formula; symmetry; system; method; remark; result
amorphous HfO2 with 6.7 OH per nm², then modified (OH replaced by F: 3.3 per nm²); -; recoil ejection of HfF2 from the surface, kick along the outward normal to the group HfF2 as a whole with ligands that it shared with its neighbours, which has 4 Hf-O and 1 F-Hf bonds to the surface and whose Hf lies 1.91 Å below the highest atom, 1.19 nm² cell at 0 K, one trajectory after a recoil of 13.9 eV, the departing fragment being the kicked atoms with any ligands that hung on them, less any that have broken away; r²SCAN molecular dynamics; "may be off, as the trajectory didn't conserve energy well; a learned potential made the glass"; Δz of the departing fragment at 263.28 fs 3.51 angstrom
monoclinic zirconium oxide; -; complex formed by N at the O position and N at the O position, charge +2, spin 1, on the O site with 3 Zr at a mean 2.09 Å and the O site with 3 Zr at a mean 2.09 Å, about C1 symmetry, nucleus: Zr with 6 O at 2.08 to 2.26 Å and 1 N at 2.29 Å, 3.04 Å from the atom with the most spin; DFT-HSE06; "the ground state is unsure; the isotropic part lacks core polarization"; ⁹¹Zr anisotropic hyperfine coupling constant b (A∥ = a + 2b) -3.26 MHz
free-standing slab model of the anatase (I41/amd) TiO2 (101) surface containing 4 cation layers; -; 2×1 slab, both faces treated alike, 1 × (2 N substituting 3 O) per face, per 39 Å² cell; HSE06 on r²SCAN+rVV10 geometries; "this method missed its lab check; the k-mesh can miss a band edge"; ionization energy from the bulk VBM averaged over both surfaces 7.45 eV
SiOCN glass (H atomic fraction 11%, model stoichiometry Si40O40N18C10H14); -; reaction Si-N + H2S → Si-SH + H-N of one molecule with one Si-N bond, one typical site, r(Si–N) = 1.81 Å, CN of attacked Si = 2 O + 2 N, CN of leaving N = 3 Si, θ(Si–N–Si) = 106°, 127° from the reacting bond; rev-vdW-DF2 on r²SCAN+rVV10 geometries; "not checked against measurements; the glass is a bond-switching model"; pre-reactive complex energy relative to the separated reactants (free molecule and empty glass) -0.35 eV
cyclo[CH2CH2CH2CH2CH2CH2CH2CH2]* dissociating to cyclo[CH2CH2CH2CH2CH2CH2CH2CH]* + H* on the θ-phase CuAl2(101) surface with Al/Cu termination; -; -; rev-vdW-DF2; -; "C–H distance in the transition state, breaking bond 1.76 angstrom; magnitude of the TS imaginary frequency with the slab atoms held fixed 817 1/cm; net QTAIM charge on the adsorbate in the transition state -0.63 e; ΔE_ZPE‡ for the forward reaction -0.20 eV"
TiBr4 adsorbed on Al-terminated γ-TiAl(110) precovered with 17.5 Al per nm²; -; 1.37 nm² cell; rev-vdW-DF2; -; "shortest interfacial Ti–Al bond, adsorbate Ti to surface Al 2.80 angstrom; shortest interfacial Br–Al bond, adsorbate Br to surface Al 2.47 angstrom; Ti-Br bond length of the adsorbed species 2.65 angstrom"
reaction Ti(CH3CH(CH3)O)4* → Ti(CH3CH(CH3)O)3(CH3C(CH3)O)* + H* on Si-terminated C54-TiSi2(111) precovered with 3.3 N(CH3)2 per nm²; -; lateral cell area: 1.82 nm²; r²SCAN+rVV10//rev-vdW-DF2; the same calculation in rev-vdW-DF2 missed its lab check on clean surfaces' barriers; "Ea from the adsorbed reactant 1.80 eV; ETS − E(gas-phase reactant) 0.91 eV"
amorphous SiO2 with 4.1 OH per nm²; -; "reaction (O)2SiHCl* + H2O → (O)2SiH(OH)* + HCl (co-reactant's ligand exchange; following O-H* + SiHCl3 → O-SiHCl2* + HCl and then O-H* + O-SiHCl2* → (O)2SiHCl* + HCl; the grafted Si is bonded to two O of the surface), 1.45 nm² cell"; RPBE//r²SCAN+rVV10; "not checked against measurements; one patch of a glass that a learned potential made"; "initial-state adsorption energy ΔE_ads (negative if energetically favourable) -0.29 eV; energy of reaction ΔEr (reactants and products both separated) 0.03 eV; reaction energy from separated reactants to separated products at the most favorable site found 0.19 eV; reaction energy ΔEr before product desorption, referenced to the separated reactants -0.05 eV; E_des of the gas-phase product 0.08 eV"
magnesium monoxide; -; Os at the Mg position, charge +2, spin 1, about D4h symmetry, nucleus: O with 6 Mg at 2.05 to 2.13 Å, 4.68 Å from the atom with the most spin, mean of 16 alike; DFT-HSE06; -; "¹⁷O HFC principal value Aii (lowest in magnitude) -0.01 MHz; principal component of A(¹⁷O) with the second-largest magnitude -0.03 MHz; ¹⁷O principal hyperfine coupling constant (largest in magnitude) -0.58 MHz; core correction A1c to the ¹⁷O Fermi-contact hyperfine coupling 0.07 MHz"
alpha-gallia; R-3c; H at the O position, q = +1; r²SCAN + T-matrix; "not checked against measurements; the defect's scattering is probably a little low; a charged defect's resonance can depend on the cell's size"; lowest frequency of resonant phonon scattering, identified from phase shifts, sharp or broad 4.0 THz
α-AlF3(01-12) at the pentacoordinated surface site; -; ligand transfer F* + SiCl(CH3)3 → Cl* + SiF(CH3)3, which hands Cl to a top Al atom (originally bonded to 5 F), A = 1.92 nm² per surface cell; ωB97M-V//r²SCAN+rVV10; not checked against measurements; energy of the most strongly bound state found relative to the separated reactants -1.88 eV
MgZnO2 in space group Pmc2₁ doped to 2.6×10²¹ cm⁻³ with Sn on the Zn sublattice (12.5% of sites); -; periodically doped ordered alloy, neutral impurities, r2SCAN cell parameters from before doping, excluding SOC; DFT-r2SCAN; "not checked against measurements; the host is distorted throughout the cell; one dopant per cell can't show mixed charge states"; free-carrier-to-dopant ratio n_free/N_dop (carriers in host bands) 0.00
CCCH2CH2CH(C)O adsorbed on Ir(100); -; -; r²SCAN+rVV10//rev-vdW-DF2; the same calculation in rev-vdW-DF2 missed its lab check; E_f [CH4(g)/H2O(g)/H2(g) reference] 5.92 eV
Si dangling bond back-bonded to three C atoms near the SiO2/4H-SiC(11-20) interface; -; 0.8 Å into the 4H-SiC from interface 1, total charge 0, reaction: Si-H + H2O → Si-OH + H2; r²SCAN+rVV10; "one path at one site in one model; more than one step, with one saddle converged; the products have a lower arrangement; not checked against measurements"; reverse activation energy 0.39 eV
hydrogen-terminated 4H-SiC(000-1) with one C-H bond per top-layer C atom; -; etch step (*Si)3CH + H2O(g) → (*Si)2CH2 + *Si(OH) (H2O breaking the C-Si back bond), 0.98 nm² slab model; HSE06-D3(BJ)//r²SCAN+rVV10; "not checked against measurements; on the hexagonally stacked one of this polytype's two terraces"; binding energy of the reactant to the surface (negative if bound) -0.16 eV
initially clean GaAs(110) with 8.9 adsorbed HCl molecules per nm²; -; removal of one surface atom as GaCl3(g), A = 1.35 nm² per surface cell; rev-vdW-DF2//r²SCAN+rVV10; "not checked against measurements; a rebuilt layer, which a real surface needn't reach; an upper bound"; ΔE_removal at the most favorable site found, with any ligands drawn from the surface 0.85 eV
clean Mo(110) surface; -; "band of the symmetric Mo-C stretch of CH2 bonded to C and two Mo (mixed with the skeletal bend at CH2 bonded to C and three Mo; one mode per cell) at the reacting site after the step Et* → CH2=CH2* + H* (earlier: Et is adsorbed alone), A_cell = 1.1 nm²"; r²SCAN+rVV10; the product may have lower forms; "average bond length for the stretching mode 2.210 angstrom; Cartesian spring constant between the bonded atoms along the internuclear axis 6.8 eV/Å²; assigned motion's contribution to the vibrational band 56 %"
product complex (PC) for the ligand exchange NbHF4(g) + AlH3(g) → NbH2F3(g) + AlH2F(g); -; S = 0; ωB97X-D3(BJ); -; "bond order (Mayer) of the additional F···Al bonding interaction between the reactants 0.66; Hirshfeld fragment charge (first reactant) -0.17 e"
free-standing fluorite (Fm-3m) CeO2(111) slab with 6 cation layers; -; p(1×2), clean surfaces, 1 Zr on Ce sites per 102 Å², dopants in the top cation layer; LDA on r²SCAN+rVV10 geometries; the same calculation in r2SCAN+rVV10 missed its lab check; segregation energy from the film's middle (negative if favorable) 0.189 eV per Zr
tetragonal tungsten silicide; I4/mmm; S bound to the Si vacancy, S coordinated by 5 W and 9 Si, vacancy formation energy included, S from H2S releasing H2, removed Si referenced to elemental Si; PBEsol on rescaled r²SCAN geometries; "not checked against measurements; vacancy energies converge slowly with the cell's size in this crystal"; "solution energy E_sol excluding zero-point energy 2.01 eV; ZPE-corrected solution energy (ZPE from r2SCAN) 1.93 eV"
gas-phase reaction (C5H5)Ta(CO)4 + HCl → TaCl(CO)4 + C5H6; -; -; transition-state theory with Eckart tunneling on PW6B95-D3(BJ)//ωB97X-D3(BJ); the same calculation in ωB97M-V missed its lab check on rates; "log10 of the bimolecular rate constant in cm³/(molecule·s) at 100 °C (high-pressure limit) -35.1; log10 of the bimolecular rate constant in cm³/(molecule·s) at 200 °C (high-pressure limit) -30.5; log10 of the bimolecular rate constant in cm³/(molecule·s) at 300 °C (high-pressure limit) -27.5; log10 of the bimolecular rate constant in cm³/(molecule·s) at 400 °C (high-pressure limit) -25.4"
Ir_2 on clean Si(100)-p(2×2) with buckled dimers; -; lowest-energy configuration found, surface reaction allowed; HSE06+D3(BJ)//r²SCAN+rVV10; "the same calculation in r2SCAN+rVV10 missed its lab check; may include a change of the surface itself; an atom lies within the surface; it reacts with the surface, and a lower structure may well be missing"; −E_form per atom of the adsorbed cluster, relative to isolated adatoms (positive = stable) 0.13 eV
amorphous indium gallium zinc oxide with an atomic ratio of In:Ga:Zn = 5:1:3; -; "O atom (bonded to 3 In and 1 Zn; 2.60 Å from the defect) at an O vacancy with one H 3.7 Å away (charge +1; as H on metal; the missing O was bonded to 3 In and 1 Zn; the metals nearest to the vacant site are Zn at 1.6 Å, In at 2.1 Å, In at 2.6 Å, Zn at 3.0 Å and In at 3.0 Å)"; DFT-r2SCAN; "such values missed their lab check; a learned potential made the glass"; "C_Q(¹⁷O) 2.29 MHz; η (EFG) 0.76"
cubic trinickel aluminide; Pm-3m; anti-site disordering, chemical long-range order 0.90 (1 ordered, 0 random), spin-polarized from a ferromagnetic start; DFT-PBEsol; -; "density 7.73 g/cc; relative volume difference from the pristine crystal with the same number of sites (uncertain by 0.5 percentage points or more) 0.4 %"
clean Cu(111) surface; -; one impact of a neutral 50 eV Ar atom, incidence along the surface normal, lateral distance 1.39 Å to one Cu at the top and 1.43 Å to another Cu at the top, slab temperature 0 K; DFT-r2SCAN; "not checked against measurements; a longer run might end differently; one trajectory, not a mean"; total-energy difference, final state (relaxed slab, departed species at rest) minus initial state (undisturbed slab, free projectile) 2.02 eV
cubic scandium(III) oxide; -; Ni interstitial; DFT-HSE06; "a lower state may be missing; this method missed its lab check on levels"; luminescence band width at 300 K for capture of a hole by the defect with charge +1 0.74 eV
amorphous oxide of In and Zn in the atomic ratio 1:2; -; "O atom (bonded to 1 In and 3 Zn; 2.90 Å from the defect) at an O vacancy with one H 4.2 Å away (charge -1; as H on metal; the missing O was bonded to 2 In and 2 Zn; the metals nearest to the vacant site are In at 1.6 Å, Zn at 2.0 Å, Zn at 2.5 Å, In at 3.1 Å and Zn at 3.3 Å)"; DFT-r2SCAN; "not checked against measurements; a learned potential made the glass; it may ionize in a larger cell; metals trap two of the electrons, and in HSE06 such forms are almost never as stable as charge +1; without the cell's charged background, about 0.2 eV higher per unit of positive charge; with the core hole its sign may differ"; "ΔEB(O 1s, initial state) with respect to the pristine-film O average -0.39 eV; O 1s BE shift (initial state only, same atom, defective minus pristine) -0.04 eV"
unsupported 8-cation-layer Hf0.5Zr0.5O2 (112) slab cleaved from the tetragonal P42/nmc phase; -; indexed with a = 3.6 Å, b = 3.6 Å, c = 5.2 Å, alternating Hf/Zr planes, +3% in-plane biaxial strain, unpassivated; r²SCAN+rVV10; "not checked against measurements; it may have no barrier to the lower form; only metastable"; magnitude of the in-plane relative cation–anion displacement in the middle of the slab 0.057 angstrom
dual cation-doped m-Hf0.5Zr0.5O2 (P21/c) with Ga on 3.12% and Sc on 3.12% of cation sites and charge-compensating vacancies on 1.56% of O sites; -; σ = 0, single SQS configuration, Hf15Zr15GaScO63; r²SCAN+rVV10; -; mean Bader net atomic charge on scandium 2.13 e
amorphous indium gallium zinc oxide with an atomic ratio of In:Ga:Zn = 2:3:1; -; Ga atom (bonded to 4 O at 1.84 to 1.90 Å), no defects, quench #4; LAK on r²SCAN geometries; "such values missed their lab check; a learned potential made the glass"; ⁷¹Ga quadrupolar coupling constant C_Q 12.4 MHz
cubic boron nitride; F-43m; As at the B position, net charge: +1, unpaired electrons: 1; r²SCAN + T-matrix; "not checked against measurements; the defect's scattering is probably a little low; a charged defect's resonance can depend on the cell's size; leaves out scattering by the defect's spin or reorientation"; lowest frequency of resonant phonon scattering, identified from phase shifts, sharp or broad 7.8 THz
gallium mononitride; -; complex formed by a N-site vacancy and As at the N position, spin state with total moment 0 μB for defect charge +3 and 1 μB for defect charge +2, metastable form of the defect at charge +2; DFT-HSE06; one charge is never the lowest (negative U); "generalized coordinate change ΔQ, charge states +3/+2 4.20 amu^½ Å; largest atomic displacement between the +3 and +2 charge states 0.29 angstrom"